Computed values

With PBEsol, we obtain for a neutral Vac_I center (site 3 of 6) in AuCu2I3 in P3m1 (36-atom cell, from the pure elements) an E_f of 3.2 eV.